First-principles data

The reaction O(surface) + 2 HF(g) → 2 F(surface) + H2O(g) on rearranged form of fluorinated α-Al2O3(1-102), with terminal F and bridging F, after replacing 0.8 O per nm² by 2 F each (lateral cell area of 1.22 nm²) was studied in RPBE//r²SCAN+rVV10 (remark: not checked against measurements; a rebuilt layer, which a real surface needn't reach), where its mean energy of reaction for building up this coverage from zero equals -0.66 eV.
Within DFT (r2SCAN), amorphous La2Hf2O7 with one added Ru atom (total charge +1, EF halfway between the band edges, sample mean over cells with the metal at each cell's lowest-energy site) (remark: not checked against measurements; a learned potential made the glass; the glass settled further in some cells) is found to have a solution energy with bulk ruthenium as the reference state of 2.64 eV and a solution energy relative to a free Ru atom of -3.63 eV.
Within HSE06 ΔSCF on r²SCAN+rVV10 geometries, a surface Ge atom (bonded to H, Si and Ge, and to Si of the adsorbate; 1.5 Å below the adsorbate-free surface's top heavy atom) beside reacted SiH2I2 (split into H2ISi (on Ge) and I (on Si)) on Si0.5Ge0.5(100) with every Si–Ge dimer saturated by OH (on Si) and H (on Ge), adjacent dimers in a row oppositely oriented (at a coverage of 0.82/nm²) (remark: its lab check passed, but had no case like this; one random arrangement of the alloy; a 3p hole stands in for the 3d one; other products may be lower) is found to have a binding energy Eb of the germanium 3d5/2 level with respect to the vacuum level of the surface without adsorbates (calibrated to one measured line) of 33.71 eV and a Ge 3d5/2 binding energy shift relative to the substrate peak of 0.29 eV.
the reaction cyclo[CH(O)CHCH2CH2CHCH]* → cyclo[CH(O)CHCHCH2CHCH]* + H* on Rh(100) was studied in rev-vdW-DF2 (remark: not checked against measurements), where its reaction energy at infinite separation of the adsorbed species equals -0.50 eV.
Within HSE06 on r²SCAN geometries, an O atom (of a hydroxyl; neighbours In at 2.16 Å (which has 5 O), In at 2.29 Å (6 O), In at 2.46 Å (6 O); H at 0.972 Å; 0.97 Å from the defect) at interstitial H (charge +1; as a hydroxyl; nearest metals In at 2.7 Å, In at 2.7 Å, In at 2.7 Å, In at 3.2 Å and In at 3.2 Å) in amorphous In-Ga-Zn-O (In:Ga:Zn = 10:1:1) (remark: such values missed their lab check; a learned potential made the glass; the structure isn't a minimum in HSE06) is found to have a C_Q(¹⁷O) of -6.38 MHz and a quadrupolar asymmetry of 0.11.
Within ωB97M-V//ωB97X-D3(BJ), a ligand-transfer intermediate in the gas-phase reaction RuHCl(CO)3 + BH3 → RuH2(CO)3 + BH2Cl (singlet spin state, old bonds retained alongside the new) (remark: not checked against measurements) is found to have a relative enthalpy at 298 K (vs. separated reactants) of -153.8 kJ/mol.
Within DFT (r2SCAN), Cu on Zn's site next to a vacancy of O in wurtzite ZnO in P63mc (net spin 1 μB at charge +2 and 0 μB at charge +1) (remark: such values missed their lab check) is found to have an E(q = +2, Req of q = +1) − E(q = +2, Req of q = +2) of 0.70 eV, a SHR in charge state +2, from the geometry of charge state +1 of 19, an effective mode energy in charge state +2, one-dimensional +2/+1 configuration coordinate of 31 meV, an E(q = +1, Req of q = +2) − E(q = +1, Req of q = +1) of 0.55 eV, a SHR in charge state +1, from the geometry of charge state +2 of 19 and an effective mode energy in charge state +1, one-dimensional +2/+1 configuration coordinate of 22 meV.
cadmium telluride in F-43m, cubic ([100] compression with full transverse and shear relaxation) was studied in DFT (r2SCAN), where its lateral strain in the [010] direction at 24% axial compression equals 10.4 %, its lateral strain in the [010] direction at 26% axial compression equals 11.2 % and its lateral strain in the [010] direction at 28% axial compression equals 12.0 %.
Within r²SCAN on HSE06 geometries, an Au-on-Si substitution (AuSi) in 4H-silicon carbide in P6_3mc, hexagonal (4H polytype, charge +1, spin 1, on the hexagonal site of Si, about Cs symmetry, nucleus: C with 3 Si at 1.86 Å and 1 Au at 2.14 Å, with the most spin) (remark: the ground state is unsure; in a test radical the isotropic part was over 25% off the all-electron value) is found to have a ¹³C isotropic hyperfine parameter a_iso of 33.9 MHz and an anisotropic ¹³C HFC A_aniso (A∥ = A_iso + 2A_aniso) of 17.0 MHz.
Within r²SCAN+rVV10, the reaction O-GaMe2* + Me2NNH2 → O-GaMe(NHNMe2)* + CH4 (co-reactant's ligand exchange; following O-H* + GaMe3 → O-GaMe2* + CH4; the grafted Ga is bonded to one O and one OH of the surface) on (101) surface of α-cristobalite SiO2 with 4.9 Q³ silanols per nm² (periodic cell with a 1.63 nm² cross section) (remark: not checked against measurements) is found to have an energy of reaction ΔEr (reactants and products both separated) of -0.62 eV, an energy of the separated products relative to the separated reactants for the best site identified of -0.99 eV, a reaction energy from isolated reactants to adsorbed products (before desorption) of -0.83 eV and an energy of desorption of the volatile reaction product of 0.22 eV.
an adsorbed zinc cluster of 2 atoms on single-layer WS2 (lowest-energy structure found, unreacted with the surface) was studied in HSE06+D3(BJ)//r²SCAN+rVV10 (remark: the same calculation in r2SCAN+rVV10 missed its lab check), where its cluster binding energy per atom vs. separated adatoms on the surface (positive = bound) equals -0.05 eV, its dissociation energy for loss of one atom as an isolated adatom equals -0.09 eV and its cluster binding energy per atom with respect to atoms in vacuum (> 0 if bound) equals 0.35 eV.
Within r²SCAN on HSE06 geometries, W on Hf's site next to a vacancy of O in HfZrO4 in Pc (polar orthorhombic phase, Hf and Zr in alternate (001) planes, charge +1, spin 1/2, on the O site with 2 Hf and 2 Zr at a mean 2.19 Å, about C1 symmetry, nucleus: Zr with 7 O at 2.02 to 2.27 Å, 3.44 Å from the atom with the most spin) (remark: hardly checked against measurements for such a metal; the isotropic part lacks core polarization; in a test radical the isotropic part was over 25% off the all-electron value) is found to have a Zr-91 spin-dipolar hyperfine constant A_dip (A∥ = A_iso + 2A_dip) of -0.43 MHz.
A N-on-O substitution (NO) in zircon (ZrSiO4) (net spin moment: 2 μB for charge +3, 1 μB for charge +2, metastable defect configuration for charge +2) was studied in hybrid DFT (HSE06) (remark: one charge is never the lowest (negative U); the same atoms are lower as another defect; such barriers missed their lab check, and real ones can be far lower), where its ΔEb for e⁻ capture (Marcus), initial charge state +3 equals 1.32 eV, its hole capture barrier Eb (classical, CCD, initial charge state q = +2) equals 0.00 eV and its Marcus barrier for hole capture in charge state +2 equals 0.00 eV.
An O atom (in C5O5W; bonded to C, and to Ru of the surface; one of 2 alike) of the adsorbed product of the step W(CO)6 → W(CO)5* + CO* on pristine ruthenium (0001) substrate (at a coverage of 0.99/nm²) was studied in r²SCAN+rVV10 (remark: the product may have lower forms), where its oxygen–carbon bond length equals 1.23 Å, its oxygen–ruthenium bond distance to the surface equals 2.20 Å and its z coordinate relative to the highest non-hydrogen atom of the slab without adsorbate equals 2.2 Å.
An O atom (neighbours Ga at 1.85 Å (which has 4 O), Ga at 1.88 Å (5 O), Ga at 1.99 Å (5 O)) in amorphous In-Ga-Zn-O (In:Ga:Zn = 3:1:1) (melt-quench model no. 7, without defects, 1 eV smearing, energy calibration from the experimental ZnO peak position) was studied in r²SCAN with half a core hole (remark: not checked against measurements; a learned potential made the glass), where its O K-edge XAS peak cross-section (1st of 2 peaks) equals 1.27 Mb and its σ_abs at O K-edge peak 2 of 2 equals 0.81 Mb.
Within RPBE//rev-vdW-DF2, adsorbed AlCl2I → adsorbed AlCl2 + adsorbed I on η2-CuAl(001) with Al/Cu termination, lattice axes labelled so that b < c < a (remark: this method puts whole depositions too far uphill) is found to have a reaction energy at infinite separation of the adsorbed species of 0.13 eV.
Within DFT (r2SCAN), Ti at the Σ9 (221)[1-10] symmetric tilt grain boundary in fcc Ir (substituting for Ir 1.7 Å from the boundary plane, one solute atom per 0.89 nm²) (remark: this method missed its lab check) is found to have a segregation energy ΔE_seg from a bulk Ir substitutional site (negative if bound) of 0.21 eV.
Within DD-PBE0 on HSE06 geometries, Mo on Ti's site in tetragonal SrTiO3 in I4/mcm (charge +1, spin 1/2, about C1 symmetry, nucleus: Mo with 6 O at 1.86 to 2.02 Å, part of the defect and with the most spin) (remark: transition-metal guests' couplings missed their lab check; some of the distortion may be the host's own; the orbital term is left out, and may be large) is found to have an A_iso(⁹⁵Mo) of 80.2 MHz and an anisotropic ⁹⁵Mo hyperfine constant b (A∥ = a + 2b) of 30.1 MHz.
An Ir-on-Al substitution (IrAl) in ordered In0.5Al0.5P in P-4m2, tetragonal (chemical potentials referenced to the elemental phases) was studied in hybrid DFT (HSE06) (remark: a hybrid suits this metal reservoir poorly; not checked against measurements), where its formation energy at the VBM for charge state +2 equals 1.57 eV, its formation energy at the VBM for charge state -1 equals 3.59 eV and its formation energy at the VBM for charge state -2 equals 5.65 eV.
An ordered monolayer of the phosphonic acid C18H39O3P (R-PO(OH)2 → RPO3* + H2, R = octadecyl) on pristine (0001) facet of Co (3.17 molecules/nm², 1 per cell) was studied in rev-vdW-DF2 (remark: not checked against measurements), where its reaction energy per molecule relative to the uncoated surface and gas-phase molecules (negative = favorable) equals -2.65 eV, its areal reaction energy ΔE/A (uncoated surface and gas as reference, ΔE < 0 favorable) equals -8.4 eV/nm² and its substrate work function before coating equals 5.23 eV.
Within r²SCAN+rVV10, one triplet O2 molecule in As2Se3 in the amorphous state (at the TS, bottleneck of one cell, d(center–nearest atom) = 1.79 Å in the unperturbed host, guest–host d_min = 2.81 Å for O···Se) (remark: a learned potential made the glass; the search can miss sites where the gas takes an electron or reacts; a lower path may be missing; the top is approximate, as no saddle converged) is found to have a sum of the net Bader charges of the molecule's atoms of -0.17 e, an integrated spin density on the molecule divided by the free-molecule value of 0.92, an intramolecular bond length of 1.235 Å, a largest atomic displacement u_max (glass atoms only) of 2.13 Å and a deformation energy of the glass of 0.63 eV.
the reaction Ni(CO)4* → Ni(CO)3* + CO* on the Al/Ni termination of NiAl(110) precovered by CO at 4.3 per nm² (simulation cell of 0.94 nm² in the surface plane) was studied in RPBE//rev-vdW-DF2 (remark: any barrier to entering the layer is left out), where its saddle-point energy with respect to the gaseous reactant equals 0.42 eV.
A Be-on-Al substitution (BeAl) in AlCTi2 in P6_3/mmc, hexagonal was studied in optB86b-vdW on r²SCAN geometries (remark: not checked against measurements), where its solution energy of Be relative to bulk Be and bulk Al equals 1.60 eV.
Within RPBE, B in an interstitial site at the commensurate B20 CoSi(001)/TiN(111) interface with N termination on the TiN side (solute coverage 1 atom per 1.15 nm², 6:15 coincidence cell, 0° rotation, TiN strained 1.5% and -2.4%) (remark: the same calculation in r2SCAN missed its lab check; an idealized interface, with no sites tried inside the TiN; the host has moments that may be an artifact; the interface was relaxed in a higher electronic state) is found to have a Rice-Wang ΔW_sep per solute, solute retained on the cleaved TiN surface (< 0 embrittling) of -0.86 eV.